Simulation summary

WC run on scandium antimonide (ScSb) (space group P6_3/mmc), (11-20)-oriented surface, film thickness 6.1 Å finished: work function = 4.06 eV
DFT (PBEsol) run on SnPtRuSc (space group I-4m2), (100)-oriented surface, film thickness 4.3 Å finished: work function = 3.75 eV